Calculated properties

| crystal | symmetry | method | result |
|---|---|---|---|
| Hf3NiRhPdAl3 | P-6 | r2SCAN meta-GGA | interband ε2 (3 eV) 15; interband ε2 (5 eV) 8.8 |
| Mg3HfZr3 | P63/m | r2SCAN meta-GGA | interband ε2 (3 eV) 16; interband ε2 (5 eV) 4.9 |
| MgHf4Pd15 | P4/mmm | r2SCAN meta-GGA | interband ε2 (3 eV) 21; interband ε2 (5 eV) 7.9 |
| CuAuO2 | I4122 | r2SCAN meta-GGA | interband ε2 (0.5 eV) 13; interband ε2 (0.75 eV) 21; interband ε2 (1 eV) 9.7; interband ε2 (1.25 eV) 6.5; interband ε2 (1.5 eV) 6.8; interband ε2 (2 eV) 1.7 |
| LaYRh2B2N2 | P4mm | r2SCAN meta-GGA | interband ε2 (0.5 eV) 9.5; interband ε2 (0.75 eV) 12; interband ε2 (1 eV) 5.3; interband ε2 (1.25 eV) 6.4; interband ε2 (1.5 eV) 9.6; interband ε2 (2 eV) 12 |
| Fe3Ni2 | R-3m | r2SCAN meta-GGA | interband ε2 (3 eV) 16; interband ε2 (5 eV) 6.1 |
| Ba3Ag4Au4 | Immm | r2SCAN meta-GGA | interband ε2 (0.5 eV) 42; interband ε2 (0.75 eV) 44; interband ε2 (1 eV) 33; interband ε2 (1.25 eV) 20; interband ε2 (1.5 eV) 17; interband ε2 (2 eV) 8.6 |
| La2Pd4Ga3Sn | P-4m2 | r2SCAN meta-GGA | interband ε2 (0.5 eV) 74; interband ε2 (0.75 eV) 62; interband ε2 (1 eV) 43; interband ε2 (1.25 eV) 29; interband ε2 (1.5 eV) 19; interband ε2 (2 eV) 12 |
| RuCuZnGa | Pmmm | r2SCAN meta-GGA | interband ε2 (0.5 eV) 23; interband ε2 (0.75 eV) 22; interband ε2 (1 eV) 23; interband ε2 (1.25 eV) 17; interband ε2 (1.5 eV) 13; interband ε2 (2 eV) 9.0 |
| YPt2Zn5 | Immm | r2SCAN meta-GGA | interband ε2 (3 eV) 8.8; interband ε2 (5 eV) 5.8 |
| CaIrGe | P4/nmm | r2SCAN meta-GGA | interband ε2 (0.5 eV) 10; interband ε2 (0.75 eV) 3.3; interband ε2 (1 eV) 6.8; interband ε2 (1.25 eV) 16; interband ε2 (1.5 eV) 21; interband ε2 (2 eV) 15 |
| D022 VNi3 | I4/mmm | r2SCAN meta-GGA | interband ε2 (0.5 eV) 25; interband ε2 (0.75 eV) 35; interband ε2 (1 eV) 42; interband ε2 (1.25 eV) 36; interband ε2 (1.5 eV) 49; interband ε2 (2 eV) 65 |
| Pd2CuGe | Cmcm | r2SCAN meta-GGA | interband ε2 (3 eV) 11; interband ε2 (5 eV) 6.7 |
| Zr6C5 | C2/c | r2SCAN meta-GGA | interband ε2 (3 eV) 11; interband ε2 (5 eV) 9.5 |
| VRh4Pt4 | I4/mmm | r2SCAN meta-GGA | interband ε2 (0.5 eV) 141; interband ε2 (0.75 eV) 87; interband ε2 (1 eV) 91; interband ε2 (1.25 eV) 87; interband ε2 (1.5 eV) 70; interband ε2 (2 eV) 35 |
| HfNb2Ru5B2 | Cmmm | r2SCAN meta-GGA | interband ε2 (3 eV) 32; interband ε2 (5 eV) 16 |
| Ni5Zn4Ga | P4/mmm | r2SCAN meta-GGA | interband ε2 (3 eV) 6.5; interband ε2 (5 eV) 8.0 |
| ScZnSi | P63/mmc | r2SCAN meta-GGA | interband ε2 (3 eV) 14; interband ε2 (5 eV) 11 |
| Ba2In3Bi2 | C2/m | r2SCAN+rVV10 | interband ε2 (0.5 eV) 16; interband ε2 (0.75 eV) 13; interband ε2 (1 eV) 21; interband ε2 (1.25 eV) 26; interband ε2 (1.5 eV) 22; interband ε2 (2 eV) 16 |
| La2Cu4Al5 | Fmmm | r2SCAN meta-GGA | interband ε2 (0.5 eV) 48; interband ε2 (0.75 eV) 38; interband ε2 (1 eV) 35; interband ε2 (1.25 eV) 32; interband ε2 (1.5 eV) 28; interband ε2 (2 eV) 26 |
| Ti3Ni | Pm-3n | r2SCAN meta-GGA | interband ε2 (0.5 eV) 92; interband ε2 (0.75 eV) 70; interband ε2 (1 eV) 50; interband ε2 (1.25 eV) 44; interband ε2 (1.5 eV) 42; interband ε2 (2 eV) 27 |
| Ti2Nb2Rh | I4/mmm | r2SCAN meta-GGA | interband ε2 (0.5 eV) 82; interband ε2 (0.75 eV) 74; interband ε2 (1 eV) 60; interband ε2 (1.25 eV) 56; interband ε2 (1.5 eV) 41; interband ε2 (2 eV) 25 |
| Ti6Si2P | P-62m | r2SCAN meta-GGA | interband ε2 (3 eV) 16; interband ε2 (5 eV) 7.6 |
| BaIn3Ge | I4mm | r2SCAN meta-GGA | interband ε2 (0.5 eV) 37; interband ε2 (0.75 eV) 61; interband ε2 (1 eV) 36; interband ε2 (1.25 eV) 29; interband ε2 (1.5 eV) 27; interband ε2 (2 eV) 27 |